Computed values

Q: What does DFT (r2SCAN) give for an Au2Sn3(10-11) slab (R-3c, no. 167) (11.7 Å thick film)?
A: The mean distance to the closest neighbouring atom is 2.729 angstrom, the z_max − z_min of the slab's atomic positions is 9.401 angstrom and the closest atom–atom distance is 2.704 angstrom.

Q: What does DFT (r2SCAN) give for an Ir5Nb4V(101) slab (P4/mmm, no. 123) (11.2 Å thick film)?
A: The mean distance to the closest neighbouring atom is 2.641 angstrom, the z_max − z_min of the slab's atomic positions is 10.55 angstrom and the closest atom–atom distance is 2.511 angstrom.

Q: What does DFT (r2SCAN) give for an Ag3AuBa3(001) slab (C2/m, no. 12) (15.9 Å thick film)?
A: The mean distance to the closest neighbouring atom is 3.073 angstrom, the z_max − z_min of the slab's atomic positions is 13.76 angstrom and the closest atom–atom distance is 2.756 angstrom.

Task: estimate the DFT (r2SCAN) result for a HfNbTa(11-20) slab (P3m1, no. 156) (7.0 Å thick film).
Answer: mean distance to the closest neighbouring atom 2.776 angstrom, z_max − z_min of the slab's atomic positions 4.600 angstrom and closest atom–atom distance 2.719 angstrom

Q: What does hybrid DFT (HSE06) give for a GeHfO4(100) slab (P4/nbm, no. 125) (12.7 Å thick film)?
A: The mean distance to the closest neighbouring atom is 1.838 angstrom, the z_max − z_min of the slab's atomic positions is 12.09 angstrom and the closest atom–atom distance is 1.769 angstrom.

Task: estimate the HSE06+D3 result for an ultrathin sheet of ClSSc (Pmmn, no. 59) (layer count 1).
Answer: mean distance to the closest neighbouring atom 2.523 angstrom, thickness between the outermost atoms 5.529 angstrom, unit-cell edge length a 3.675 angstrom and length of lattice vector b 5.080 angstrom

Q: What does DFT (r2SCAN) give for the (10-10) surface of SrCu3Si2 (P63/mmc) (10.4 Å film)?
A: The mean distance to the closest neighbouring atom is 2.485 angstrom, the z_max − z_min of the slab's atomic positions is 10.07 angstrom and the closest atom–atom distance is 2.239 angstrom.

Task: estimate the DFT (r2SCAN) result for a Pd5Rh(010) slab (Cmmm, no. 65) (11.6 Å thick film).
Answer: mean distance to the closest neighbouring atom 2.720 angstrom, z_max − z_min of the slab's atomic positions 9.625 angstrom and closest atom–atom distance 2.714 angstrom